First-principles data

Within GGA-PBEsol, KTaO₃ perovskite ((111) film at 0% biaxial strain, space group Pm-3m) (remark: not checked against measurements) is found to have a softest optical mode frequency at Γ (20 atoms per cell, LO-TO splitting not included) of 56 1/cm and a highest zone-centre optical phonon frequency in the 20-atom cell without LO-TO splitting of 921 1/cm.
Within GGA-PBEsol, (In + Ta)-doped rutile TiO₂ (16-f.u. cell, Ti sites substituted with 1 In and 1 Ta) (minimum-energy configuration among those examined, no residual stress, sp. gr. Cm) (remark: not checked against measurements; the rutile cell can't hold a distortion that may lower it) is found to have a softest optical mode frequency at Γ (48 atoms per cell, LO-TO splitting not included) of 41 1/cm and a highest zone-centre optical phonon frequency in the 48-atom cell without LO-TO splitting of 822 1/cm.